Computed values

rhombohedral NaBiSe2 (space group R-3m) by HSE06 => theoretical minimum direct band gap 1.84 eV